First-principles data

Task: estimate the DFT (r2SCAN) result for the (110) surface of LaSb [P4/mmm] (8.8 Å film).
Answer: mean NN distance 3.378 angstrom, vertical distance between the film's topmost and bottommost nuclei 6.109 angstrom and shortest interatomic contact 3.313 angstrom

Q: What does TM give for a neutral vacant yttrium site (Va_{Y}) in tetragonal Y2TiNbGe2 [P-4m2] (24-atom simulation cell)?
A: The DOS near EF (about ±0.4 eV) is 0.827 states/eV per atom.